{"formula": "SnIn₃Au₄Sb₄", "sg": "Cm, No. 8", "case": "point defect Ge_In (next to 4 Au, 3 Sb and 3 Sn), substitution level 1/9", "xc": "r²SCAN", "density of electronic states g(E) within roughly 0.4 eV on either side of the Fermi level [states/eV per atom]": 0.354}
{"formula": "Fe₂W₃MnB₄", "sg": "Amm2, No. 38", "xc": "r²SCAN", "density of electronic states g(E) within roughly 0.4 eV on either side of the Fermi level [states/eV per atom]": 0.387, "spin polarisation near the Fermi level [%]": 3.92, "maximum site-projected spin moment [Bohr magnetons]": 2.642}